Simulation summary

B3LYP-D4/C-PCM with 12 explicit outer waters gives [Co(HSO4)(H2O)5]⁺ in aqueous solution (octahedral, quartet, ligand bound by 1 sulfuryl O, protonated at sulfuryl O; ligand, in any protonation state: sulfate) a mean bond length from Co to the ligand's sulfuryl O of 2.137 Å, a mean bond length from Co to water of 2.136 Å, a number of hydrogen bonds donated to the outer waters of 10 and a number of hydrogen bonds accepted from the outer waters of 6.